Simulation summary

Formula, Space group, Case, Method, Remark, Result
C6H5FN2, P-1, at 4.5 GPa, rVV10, doubtful: this method may have relaxed the cell to another structure than the given one, directionally averaged hole effective mass (harmonic mean) 3.400 m₀
AlBGaP3, Cm, on the lattice of GaAlBAs3, DFT-HSE06, -, calculated energy band gap 1.71 eV
BiCu3In2, Amm2, at 10 GPa, DFT-PBEsol, -, DOS within ~0.2 eV of E_F 0.322 states/eV per atom
Bi3In5S3, Pmm2, -, PET-OMAD-S (machine-learned potential), without LO-TO splitting, maximum zone-center phonon frequency (no LO-TO splitting) 349 cm^-1
SrPd2Pb2, P4/nmm, -, DFT-HSE06, -, average volume per atom 25.2 Å^3/atom
Hg5Se4Te4Zn3, Cm, -, DFT-PBEsol, -, formation energy from the elements -0.27 eV/atom
C8H6N2S6, P21/c, at 1 GPa, DFT (LDA), -, electron effective mass 0.63 m₀
CoH6K2Mg, P-3m1, at 7.5 GPa, DFT-r2SCAN, -, average volume per atom 11.1 Å^3/atom